DFT results

[r²SCAN+rVV10] Cd4ZnTe5(100) in #119: surface energy = 0.38 J/m²
[r2SCAN meta-GGA] Rh3Cd2Sn(010) in #65: surface energy = 1.34 J/m²